DFT results

At the optPBE-vdW level, RbMg4PAs2 (space group P4/mmm) shows a calculated minimum vertical band gap of 1.492 eV.